r²SCAN run on Cs2HgSnSe2S2 (space group C2/c) finished: ρ = 4.84 g/cm3, energy relative to competing phases = 9 meV/atom, cohesive energy = 2.92 eV per atom
r²SCAN run on orthorhombic Lu2ScO3 (space group Pmmn, orthorhombic) finished: ρ = 7.69 g/cm3, energy relative to competing phases = 131 meV/atom, cohesive energy = 6.62 eV per atom, D(E_F) = 0.20 per eV per atom
r²SCAN run on Ba4SrO4 (space group R-3m) finished: ρ = 5.41 g/cm3, energy relative to competing phases = 70 meV/atom, cohesive energy = 4.80 eV per atom, D(E_F) = 0.27 per eV per atom
GGA-PBEsol run on tetragonal TiW6Re3 (space group P4/mmm, tetragonal) finished: ρ = 18.57 g/cm3, energy relative to competing phases = 38 meV/atom, D(E_F) = 0.50 per eV per atom